Simulation summary

(101) surface of α-cristobalite SiO2 with a single-silanol density of 4.9 nm⁻², etch step (*O)3Si(CF3) + HF(g) → (*O)3SiF + CHF3(g) (HF replacing CF3), 1.63 nm² supercell; r²SCAN+rVV10; d(Si–F) of the new bond in the product: 1.58 angstrom